{"compound": "substitutional Pt at a lattice site 4.5 Å below the stepped Rh(211) surface", "method": "RPBE on rescaled rev-vdW-DF2 geometries", "remark": "the same calculation in rev-vdW-DF2 missed its lab check on pure metals", "substitution energy of Pt for Rh relative to bulk Pt and bulk Rh [eV]": -0.06}
{"compound": "carbon replacing one host atom in the outermost plane of the ruthenium (10-10) surface", "system": "optimized geometry has C off its nominal site", "method": "BEEF-vdW on rescaled rev-vdW-DF2 geometries", "remark": "the same calculation in rev-vdW-DF2 missed its lab check on pure metals", "substitutional defect formation energy (μ_C from gaseous CH4 minus 2 H2, μ_Ru from bulk solid Ru) [eV]": 2.53, "impurity segregation energy, E(this site) − E(same site type 4.6 Å deep) [eV]": -2.02}
{"compound": "single P-for-Ni substitution (site depth 0.7 Å) in Ni-terminated δ-Ni2Si(100)", "system": "c > a > b cell setting", "method": "rev-vdW-DF2", "remark": "this method missed its lab check on pure metals; the clean slab may be magnetic", "substitution energy of P for Ni (P referenced to gas-phase PH3 minus 3/2 H2, Ni to ferromagnetic bulk Ni) [eV]": -0.04}
{"compound": "Cu substituting for one Mo atom at a depth of 4.6 Å in Si-terminated hexagonal MoSi2(10-11)", "method": "BEEF-vdW on rescaled rev-vdW-DF2 geometries", "remark": "the same calculation in rev-vdW-DF2 missed its lab check on pure metals", "substitution energy of Cu for Mo relative to bulk Cu and bulk Mo [eV]": 2.84}